Calculated properties

1. Cd2SeTe in P4/mmm: MACE-MPA-0 (machine-learned potential) (remark: without LO-TO splitting) top zone-centre optical mode 122 cm-1
2. InS, atomically thin sheet: GGA-PBEsol (remark: without LO-TO splitting) top zone-centre optical mode 292 cm-1
3. Zr3Co3GeSi2 in P-62m: SevenNet-0 (machine-learned potential) (remark: without LO-TO splitting) top zone-centre optical mode 322 cm-1
4. Ag3In in P-3m1: r2SCAN meta-GGA (remark: without LO-TO splitting) top zone-centre optical mode 159 cm-1
5. AlB4As5 in R3m: PET-MAD-S 1.6 (machine-learned potential) (remark: without LO-TO splitting) top zone-centre optical mode 671 cm-1
6. Sr2H2ClBr in P4mm: GGA-PBEsol (remark: without LO-TO splitting) top zone-centre optical mode 933 cm-1
7. Fe2Co3Ni3 in Pmmm: SevenNet-0 (machine-learned potential) (remark: without LO-TO splitting) top zone-centre optical mode 261 cm-1
8. Ga2BAs3 in Imm2: DFT-LDA (remark: without LO-TO splitting) top zone-centre optical mode 617 cm-1
9. A15 V3Si in Pm-3n: DFT-LDA (remark: without LO-TO splitting) top zone-centre optical mode 364 cm-1
10. Ir in Fd-3m: DFT-LDA (remark: without LO-TO splitting) top zone-centre optical mode 337 cm-1
11. SnSi3Ge4 in P-43m, ε_biax = +2% in the (001) plane: GGA-PBEsol (remark: without LO-TO splitting) top zone-centre optical mode 369 cm-1
12. SnPbSi14 in P-42m, on the lattice of SnGeSi14: PET-OMat-S (machine-learned potential) (remark: without LO-TO splitting) top zone-centre optical mode 492 cm-1